Simulation summary

compound & system & functional & remark & change in adsorption energy from the clean surface (positive if weaker) [eV] \\
\hline
SiH3SiH2 on Br-precovered Mo(321) (6.3 Br/nm²) & 1.11 nm² cell & r²SCAN+rVV10//rev-vdW-DF2 & the same calculation in rev-vdW-DF2 missed its lab check on clean surfaces; the layer rearranges into a higher form than its reference, and a lower one may exist; an adsorbate has partly split; an adsorbed state may be short-lived & 1.90 \\
SiH3Cl on NiSi(111) with mixed Ni/Si termination and an iPr-amd precoverage of 1.3 per nm² & 1.54 nm² cell, iPr-amd: N,N'-diisopropylacetamidinate & optB88-vdW//rev-vdW-DF2 & the same calculation in rev-vdW-DF2 missed its lab check on clean surfaces; an adsorbed state may be short-lived; the clean surface's cell may differ in width & -0.18 \\
Ru(CH2CHCHCH2)(PhEt) adsorbed on Ru(0001) precovered with 5.0 O per nm² & 1.59 nm² cell, PhEt: ethylbenzene & optB88-vdW//rev-vdW-DF2 & the same calculation in rev-vdW-DF2 missed its lab check on clean surfaces; a pose with a barely broken bond is lower; an adsorbed state may be short-lived; a bond is so stretched that an adsorbate may be little more than its pieces & 0.87 \\
N(CH3)2-precovered (3.4 nm⁻²) Al/Sc-terminated Al3Sc(111) with AlH3(N(CH3)3) adsorbed & 1.16 nm² cell & optB88-vdW//rev-vdW-DF2 & the same calculation in rev-vdW-DF2 missed its lab check on clean surfaces; the layer rearranges into a higher form than its reference, and a lower one may exist; an adsorbed state may be short-lived; it may split as it lands & 0.93 \\